Calculated properties

Crystal  Symmetry  Theory  Remark  Total magnetic moment per atom [μ_B/atom]
Au3Si (gold silicide)  Pnma  DFT-r2SCAN  -  0.00
K2Pb2O3 (potassium lead oxide)  I213  DFT-r2SCAN  -  0.00
Hf-Ti-Ru compound HfTiRu2  Fm-3m  DFT-r2SCAN  -  0.00
SrLaSn2As (strontium lanthanum tin arsenide)  P21/m  r²SCAN+rVV10  -  0.00
SnCsIBr2  Pmc21  DFT-r2SCAN  -  0.00
monoclinic RbH2PO4  P21/m  r²SCAN+rVV10  -  0.00
Li-Au-Ga compound LiAu2Ga  P4/mmm  DFT-r2SCAN  -  0.00
NaLi2Cl3  Cmc21  DFT-PBEsol  -  0.00
BaRh3Si2 (barium rhodium silicide)  P6/mmm  DFT-PBEsol  -  0.00
KAg2As  Pmmn  DFT-r2SCAN  -  0.00
Lu5Na11C2P2  P-3m1  DFT-r2SCAN  -  0.00
PSBr  Pbcm  r²SCAN+D4  -  0.00
LiTmO2 (lithium thulium oxide)  Pnma  DFT-r2SCAN  4f moments left out  0.00
SrS3 (strontium sulfide)  Imm2  DFT-r2SCAN  -  0.00
Li2MgGe3 (lithium magnesium germanide)  I41/amd  DFT-r2SCAN  -  0.00
Cs2HfF6  Fm-3m  DFT-r2SCAN  -  0.00